Q: What does GW (G0W0@PBE) give for YVNi₂Sn₂ in R3m, #160?
A: The calculated smallest direct gap is 1.026 eV.

Task: estimate the GGA-PBEsol result for Sb7O5F11 in C2.
Answer: calculated smallest direct gap 3.597 eV

Q: What does revPBE0 give for C₇H₁₀O₅ in P1, #1 (4 GPa)?
A: The calculated smallest direct gap is 7.418 eV.

Q: What does HSE06+D3(BJ) give for ordered Ga₀.₈₇₅Al₀.₁₂₅Te₀.₃₇₅Se₀.₆₂₅ in P3m1, #156 (biaxially strained by +0.75% in the (0001) plane)?
A: The calculated smallest direct gap is 1.196 eV.

Q: What does rVV10 give for RhTeBr in C2/m, #12?
A: The calculated smallest direct gap is 0.481 eV.

Task: estimate the r²SCAN+D3(BJ) result for InGaCdO4 in R3m.
Answer: calculated smallest direct gap 1.256 eV

Q: What does HSE06+D3 give for HfZrPdS₆ in P1, #1 (biaxially strained by +1% in the (010) plane)?
A: The calculated smallest direct gap is 1.758 eV, the energy relative to the unstrained cell is 2.155 meV/atom and the mean in-plane stress, positive in tension is 1.646 GPa.

Task: estimate the r²SCAN result for BaPbSnO₄ in Cmc2₁, #36.
Answer: calculated smallest direct gap 3.575 eV

Task: estimate the PBEsol0 result for Sr₄Al₆O₁₂Te sodalite.
Answer: calculated smallest direct gap 4.414 eV

Q: What does rev-vdW-DF2 give for Mg2Ga2S5 in P-3m1?
A: The calculated smallest direct gap is 1.216 eV.

Q: What does HSE give for CaZnTi₄O₈ in Amm2, #38 (remark: doubtful)?
A: The calculated smallest direct gap is 1.023 eV.

Q: What does r²SCAN0 give for C14H8O2 in P21/c?
A: The calculated smallest direct gap is 4.351 eV.